Calculated properties

## HfTa₂NbC₄ (space group Cmmm)
BLYP results
mean density of states in a window of roughly ±0.4 eV centred on EF: 0.315 states/eV per atom